Calculated properties

With PBEsol, we obtain for orthorhombic Co<sub>3</sub>MoW<sub>2</sub> in Pmm2 a Debye temperature (elastic) of 369.3 K.

With PBEsol, we obtain for orthorhombic C<sub>3</sub>MoTi<sub>3</sub> in Cmcm a Debye temperature (elastic) of 749.8 K.

With PBEsol, we obtain for NbRuGe in P-6m2 a Debye temperature (elastic) of 416.7 K.

With PBEsol, we obtain for tetragonal O<sub>2</sub>RbSc in I-42d a Debye temperature (elastic) of 284.5 K.

Calculations on monoclinic ordered Ca<sub>2</sub>Sn<sub>0.5</sub>Ge<sub>0.5</sub>Te<sub>3</sub> in C2/m with PBE0 yield a Debye temperature (elastic) of 241.7 K.

With PBEsol, we obtain for Rb2KTa2NbO9 in P3m1 a Debye temperature (elastic) of 347.3 K.

With PBEsol, we obtain for monoclinic CMo<sub>2</sub>N<sub>3</sub>Nb<sub>2</sub> in P2/m a Debye temperature (elastic) of 743.2 K.

Calculations on cubic Al<sub>2</sub>CrIr in Fm-3m with PBEsol yield a Debye temperature (elastic) of 438.7 K.

With PBEsol, we obtain for rhombohedral BiBr<sub>6</sub>CsLi<sub>2</sub> in R-3 a Debye temperature (elastic) of 127.5 K.

With r²SCAN, we obtain for CsCuCdSe2 in Cmme a Debye temperature (elastic) of 143.4 K.

Calculations on monoclinic AuBiMgTe<sub>3</sub> in P2<sub>1</sub>/m with PBEsol yield a Debye temperature (elastic) of 141.9 K.

Calculations on zinc-blende germanium carbide in F-43m with GFN1-xTB (tight binding) yield a Debye temperature (elastic) of 623.0 K.

With SevenNet-0+D3(BJ) (machine-learned potential), we obtain for orthorhombic Ba<sub>3</sub>O<sub>2</sub>S<sub>3</sub>Si in Cmm2 a Debye temperature (elastic) of 205.0 K.

Calculations on rhombohedral SeSiY<sub>2</sub> in R-3m with PBEsol yield a Debye temperature (elastic) of 334.2 K.

Calculations on orthorhombic Ge<sub>4</sub>PbSi<sub>10</sub>Sn in Amm2 with GFN1-xTB (tight binding) yield a Debye temperature (elastic) of 340.9 K.

Calculations on orthorhombic FeLa<sub>2</sub>RuSi<sub>4</sub> in Amm2 with r²SCAN yield a Debye temperature (elastic) of 436.0 K.

Calculations on orthorhombic MgN<sub>5</sub>Ti<sub>4</sub> in Immm with PBEsol yield a Debye temperature (elastic) of 979.4 K.

Calculations on orthorhombic As<sub>3</sub>B<sub>2</sub>In in Imm2 with PBEsol (remark: doubtful: it relaxed to a cell whose proportions differ from the given one's by over 8%) yield a Debye temperature (elastic) of 420.0 K.

With MACE-MPA-0 (machine-learned potential), we obtain for orthorhombic Nb<sub>6</sub>Ta<sub>5</sub>Ti in Immm a Debye temperature (elastic) of 160.6 K.

Calculations on rhombohedral ordered SrPbSTe<sub>0.25</sub>Se<sub>0.75</sub> in R3m with MACE-MPA-0 (machine-learned potential) yield a Debye temperature (elastic) of 219.4 K.

Calculations on tetragonal PbSe<sub>2</sub>Zn in P4/mmm with LDA yield a Debye temperature (elastic) of 222.2 K and an excess enthalpy over a mechanical mixture of Fm-3m PbSe and Fm-3m ZnSe of 152.0 meV/atom.

With PBEsol, we obtain for monoclinic Nb<sub>10</sub>Ta in C2/m a Debye temperature (elastic) of 236.3 K.

Calculations on triclinic AsN<sub>2</sub>O<sub>2</sub>Sb in P1 with MACE-MPA-0 (machine-learned potential) yield a Debye temperature (elastic) of 205.1 K.

With PBEsol, we obtain for tetragonal MgPtZr<sub>2</sub> in P4mm a Debye temperature (elastic) of 293.9 K.

Calculations on rhombohedral ordered Sr<sub>0.25</sub>Ca<sub>1.75</sub>NH in R3m with PBEsol yield a Debye temperature (elastic) of 504.3 K and a highest Gamma-point phonon wavenumber of the calculated cell of 832.9 cm-1.

Calculations on rhombohedral CHf<sub>2</sub>Mg in R-3m with PBEsol yield a Debye temperature (elastic) of 272.1 K.

With PBEsol, we obtain for monoclinic Co<sub>2</sub>Hf<sub>3</sub>Si<sub>4</sub> in C2/m a Debye temperature (elastic) of 436.3 K.

With PBEsol, we obtain for monoclinic CSi<sub>9</sub>Sn<sub>4</sub> in Cm a Debye temperature (elastic) of 379.0 K.

Calculations on Zn5S2Te3 in I-4m2 with PBEsol yield a Debye temperature (elastic) of 258.5 K.

With PBEsol, we obtain for monoclinic Pd<sub>7</sub>Ti<sub>3</sub> in C2/m a Debye temperature (elastic) of 390.0 K.

Calculations on hexagonal Ni<sub>2</sub>W in P6/mmm with BEEF-vdW yield a Debye temperature (elastic) of 387.2 K.

With PBEsol, we obtain for tetragonal InScZr in I4mm a Debye temperature (elastic) of 298.9 K.